First-principles data

crystal  space group  theory  result
cesium silver hydride (Cs₂AgH₃)  C2/c  r2SCAN  energy above the convex hull 11 meV atom⁻¹; cohesive energy 2.05 eV atom⁻¹; calculated density 4.00 g/cm3
C₁₄H₁₂CuN₄O₄  P2₁/c  r²SCAN+rVV10  average Bader charge of Cu 1.15 e; average Bader charge of C 0.56 e; average Bader charge of O -1.24 e; average Bader charge of N -1.34 e; average Bader charge of H 0.12 e
Ag2MgPdF6  C2/m  r2SCAN  electron m* (∥ b) 2.9 m_e; effective mass of electrons along the ab-plane normal 35 m_e
MgCrSi2O6  C2/c  r²SCAN+U shifted to the HSE06 gap  principal refractive index at 589 nm (34° from a) 1.71; refractive index nb at 589 nm 1.73; refractive index at 589 nm at 47° to the c axis 1.73